r²SCAN+rVV10 gives Pb9(ClO4)2F16 (R-3) a shear modulus of 16 GPa and a Young's modulus of 43 GPa.
r²SCAN+rVV10 gives Hg3TeSe2 (Cc) an energy of formation of -0.2 eV/atom.
DFT-r2SCAN predicts that IrSbTe (P2_13) has a lattice thermal conductivity along a at 300 K by the Boltzmann equation in r2SCAN of 17.75 W/(m K), a lattice thermal conductivity along b at 300 K by the Boltzmann equation in r2SCAN of 17.75 W/(m K), a lattice thermal conductivity along c at 300 K by the Boltzmann equation in r2SCAN of 17.75 W/(m K), a free path beyond which half of the heat is carried at 300 K by the Boltzmann equation in r2SCAN of 74.8 nm, a mean lattice thermal conductivity with one isotope of each element at 300 K by the Boltzmann equation in r2SCAN of 18.50 W/(m K) and a share of the heat-carrying phonons' scattering that is by four-phonon collisions at 300 K by the Boltzmann equation in r2SCAN of 4.2 %.
r²SCAN+rVV10 gives the (100) surface of Ga5As3Te3 (Cm) a surface energy of 0.6 J/m2.
Boltzmann equation in PET-MAD, on a structure that the potential relaxed and DFT didn't gives CaSiTeO6 (P312) (temperature: 300) a share of the lattice thermal conductivity that is tunnelling between modes at 300 K by the Boltzmann equation in a learned potential of 1.00 %, a share of the heat-carrying phonons' scattering that is by four-phonon collisions at 300 K by the Boltzmann equation in a learned potential of 3.0 %, a free path beyond which half of the heat is carried at 300 K by the Boltzmann equation in a learned potential of 45.7 nm, a lattice thermal conductivity along a at 300 K by the Boltzmann equation in a learned potential of 17.81 W/(m K), a lattice thermal conductivity along b at 300 K by the Boltzmann equation in a learned potential of 17.81 W/(m K) and a lattice thermal conductivity along c at 300 K by the Boltzmann equation in a learned potential of 6.51 W/(m K).
DFT-HSE06 gives antifluorite lithium telluride a calculated least direct gap of 3.99 eV and a calculated band gap with spin-orbit coupling of 2.91 eV.
r²SCAN+rVV10 predicts that the In3AsSe3 (31-42) surface (R3m) has a surface energy of 0.3 J/m2.
DFT-r2SCAN gives CrGeO4 (Cmmm) a net moment of 0.3 μB/atom.
DFT-r2SCAN predicts that the (231) surface of Fe4Al (I4/m) has a surface energy of 2.4 J/m2.
DFT-r2SCAN gives Sr4CdO5 (I4/m) a net moment of 0.0 μB/atom.
DD-r²SCANH with spin-orbit coupling gives Cs2ZnSnTe4 (I-42m) a calculated band gap of 1.6 eV.
Meep, on r²SCAN gives V3Mn2Ru (P4/mmm) a wire-grid extinction ratio at 365 nm of 44.2 dB and a wire-grid transmittance at 365 nm of 62 %.